DFT (r2SCAN) run on Ca2N2Br (space group C2/c) finished: CIELAB lightness L* = 43, CIE 1976 a* coordinate = 20, CIELAB yellow-blue coordinate b* = -8, CIELAB chroma C* = 21